Calculated properties

La2ScMoO6 in R-3
functional: r2SCAN
volume: 13.2 Å³ per atom

SrYCuH6 in I4mm
functional: r2SCANh
volume: 9.9 Å³ per atom